DFT results

bare alpha-MoO<sub>3</sub>(010), ligand transfer O* + POCl3 → O-POCl2* + Cl*, which hands Cl to a top Mo atom (originally bonded to 6 O), 1.29 nm² cell | r2SCAN+rVV10 (remark: the slab may be too thin) | Bader charge of the reacting Mo atom at the transition state: 2.79 e | Bader charge of the reacting O atom at the transition state: -1.07 e | Bader charge of the reacting P atom at the transition state: 3.05 e | Bader charge of the reacting Cl atom at the transition state: -0.43 e